Simulation summary

Calculations on VOF (P2_1/m, No. 11) with r2SCAN+U yield a mass density of 3.94 g cm⁻³ and an E_hull (compound itself excluded from the hull) of 29 meV/atom. Experiment gives VOF (rutile, P42/mnm) a density of 4.46 g/cm³ (directly observed density). Calculations on Mg2In4Se3S5 (Cm) with r2SCAN+rVV10 yield an E_f of -0.99 eV/atom. Calculations on SnInSe3 (R-3, No. 148) with r2SCAN+rVV10 yield a mass density of 5.75 g cm⁻³, an E_hull (compound itself excluded from the hull) of 70 meV/atom and an atomisation energy per atom of 3.34 eV/atom. With r²SCAN, we obtain for SnIn3MgP5 (C222_1, No. 20) an electronic contribution to the dielectric constant from r2SCAN of 9.00. Calculations on Zn2AsI (I-42d, No. 122) with r2SCAN+rVV10 yield a mass density of 5.16 g cm⁻³, an E_hull (compound itself excluded from the hull) of 3 meV/atom and an atomisation energy per atom of 2.35 eV/atom. With r2SCAN+rVV10, we obtain for AuPtMgLiSb2 (Pmm2, No. 25) an E_f of -0.60 eV/atom. With the Boltzmann equation for a metal (on r2SCAN's electron-phonon coupling, with PBEsol's spin-orbit correction), we obtain for SnNiLi2 (F-43m, No. 216) (spin-orbit: if heavy) an electron-phonon resistivity ρ_e-ph at T = 300 K of 7.60 μΩ·cm, a minimum over directions of the phonon-limited resistivity ρ at 300 K (r2SCAN, with SOC correction if any) of 7.60 μΩ·cm, a resistivity anisotropy ρ_max/ρ_min (r2SCAN, with any spin-orbit correction) of 1.00, a conduction-electron mean free path at 300 K calculated with r2SCAN plus any correction for spin-orbit interaction of 11.9 nm, a Drude momentum relaxation time of electrons at 300 K in r2SCAN, with any spin-orbit coupling correction included of 15.1 fs and a ρ(300 K) for 8 nm × 8 nm wire (r2SCAN, SOC-corrected where applicable) of 18.4 μΩ·cm. With HSE06, we obtain for Cs3RbPb2Si2 (I-4c2) a volume of 43.4 Å3/atom. Calculations on GaTl2Ge2Si2BO12 (I-4, No. 82) with r²SCAN yield a total magnetic moment per atom of 0.00 μ_B/atom. Calculations on CoAlB2O6 (R-3, No. 148) with r²SCAN yield a total magnetic moment per atom of 0.00 μ_B/atom. Calculations on the (001) surface of Nb10Bi2O7 (I4/mmm, No. 139) with r²SCAN yield a vacuum work function of 3.55 eV. Calculations on AuAg4Ca (F-43m, No. 216) with r2SCAN, for the best-conducting or the mean polarisation (remark: above a zero of ε1 at 3.34 eV that is too damped to count) yield a lowest plasmon energy for the most conductive or the average polarisation of 9.09 eV. With r2SCAN+rVV10, we obtain for MnGe4Te2 (P-3m1) an E_f of -0.13 eV/atom. With r²SCAN, we obtain for Cr2AlTe4 (Fd-3m, No. 227) a maximum local moment m_max of 3.48 Bohr magnetons, a magnetic polarization J of 0.42 T, an absolute spin polarisation at the Fermi level of 91 % and an energy gain of the FM state over the most stable alternative spin configuration of 64 meV per magnetic atom. With HSE06, we obtain for CuSrBS4 (I4/mcm, No. 140) a theoretical smallest valence-to-conduction band separation at the same k-point of 1.01 eV. Calculations on NaZn2InTe4 (I-42m) with an optimally tuned hybrid (PBE-based) yield a tuned SR EXX fraction of 34.5 % and a spread of the Wannier function used for tuning of 3.27 Å².